Crystal & Case & Method & Remark & Result \\
\hline
reaction Ni(CH2CHCH2)(Cp)* → Ni(CH2CHCH2)* + (Cp)* on Si-terminated NiSi2(111) precovered with 5.2 H per nm² & A = 1.15 nm² & RPBE//rev-vdW-DF2 & DFT didn't follow the whole path; the clean surface's value is doubtful & energy of the transition state less that on the clean surface, both relative to the gas 0.30 eV \\
amorphous In2O3 & O atom (bonded to 4 In; 3.90 Å from the defect) at an O vacancy holding one H (charge -1; as H on metal; the missing O was bonded to 3 In; nearest metals In at 1.7 Å, In at 1.9 Å, In at 2.2 Å, In at 3.3 Å and In at 3.7 Å) & DFT (r2SCAN) & not checked against measurements; a learned potential made the glass; the structure isn't a minimum in HSE06; it may ionize in a larger cell; metals trap two of the electrons, and in HSE06 such forms are almost never as stable as charge +1; without the cell's charged background, about 0.2 eV higher per unit of positive charge; with the core hole its sign may differ & initial-state O 1s binding-energy shift (relative to its element's mean in the defect-free film) 0.16 eV; initial-state O 1s binding-energy shift (relative to the same atom without the defect) 0.18 eV \\
H-terminated Ge(110) (one H per surface Ge atom) & etch step (*Ge)(*GeH)2Ge(OH) + HF(g) → (*Ge)(*GeH)GeF(OH) + *GeH2 (HF breaking the Ge-Ge chain bond), in-plane cell area of 1.36 nm² & HSE06-D3(BJ)//r2SCAN+rVV10 & not checked against measurements & adsorption energy before reaction (negative if bound) -0.53 eV; reaction energy (from the separated reactants to the product) 0.63 eV \\
zinc-blende gallium phosphide & nearest-neighbor S_P–V_P pair, minimum-energy geometry along the jump path & hybrid DFT (HSE06) & a rival form or path lies close; not checked against measurements & relaxation volume (charge -2, Fermi level at the valence band top) -4.5 Å³; relaxation volume (charge -2, Fermi level at the conduction band bottom) 2.0 Å³ \\